First-principles data

Crystal; Symmetry; Theory; Remark; Pugh's ductility index (B/G); Longitudinal wave speed cL [km s⁻¹]; Shear sound velocity [km s⁻¹]; Average sound velocity [km s⁻¹]; Debye temperature θD [K]; κ_min [W/m-K]
Ba2Pd6ZnAs; C2/m; r2SCAN meta-GGA; metallic, and in good metals electrons carry most of the heat; 3.09; 3.69; 1.75; 1.97; 210; 0.51
Ti5Nb2Au; I4/mmm, tetragonal; r2SCAN meta-GGA; metallic, and in good metals electrons carry most of the heat; 3.59; 4.93; 2.22; 2.51; 290; 0.79
Sc6RhAl5; Cmmm; r2SCAN meta-GGA; metallic, and in good metals electrons carry most of the heat; 2.08; 6.28; 3.40; 3.80; 425; 1.0
Ca2Au7Zn12; P-6, hexagonal; r2SCAN meta-GGA; metallic, and in good metals electrons carry most of the heat; 6.08; 3.25; 1.20; 1.36; 156; 0.47
NiV9O15; P-1; r²SCAN+U; -; 2.53; 8.29; 4.22; 4.73; 652; 2.0
Ca3Ga2N4; C2/m, monoclinic; r2SCAN meta-GGA; -; 1.63; 7.00; 4.07; 4.51; 552; 1.4
ScWMn4; F-43m; r2SCAN meta-GGA; metallic, and in good metals electrons carry most of the heat; 1.26; 4.77; 2.96; 3.26; 396; 0.99
Ti4Co4Si7; I4/mmm, tetragonal; r2SCAN meta-GGA; metallic, and in good metals electrons carry most of the heat; 1.50; 8.27; 4.91; 5.44; 696; 1.9
Zr2Pd3Au4; C2/m; r2SCAN meta-GGA; metallic, and in good metals electrons carry most of the heat; 3.20; 4.16; 1.95; 2.20; 254; 0.67
Ti2V3Ru; P63/mmc, hexagonal; r2SCAN meta-GGA; metallic, and in good metals electrons carry most of the heat; 2.52; 6.63; 3.38; 3.78; 459; 1.2
ZrPt7Ge2; I4/mmm; r2SCAN meta-GGA; metallic, and in good metals electrons carry most of the heat; 2.89; 4.38; 2.13; 2.39; 280; 0.74
BFO; C2/c, monoclinic; r²SCAN+U; -; 1.79; 4.97; 2.81; 3.13; 402; 1.1